DFT results

HSE06 on r2SCAN geometries gives an In atom (bonded to 5 O; 3.51 Å from the defect) at an O vacancy (charge +2; the missing O was bonded to 2 In and 2 Zn; nearest metals In at 2.4 Å, Zn at 2.4 Å, In at 2.4 Å, Zn at 2.5 Å and Zn at 3.2 Å) in a-InGaZnO$_4$ (cooling rate 270 K/ps) (remark: such values missed their lab check, which had only other elements; a learned potential made the glass) a ¹¹⁵In C_Q of -346 MHz.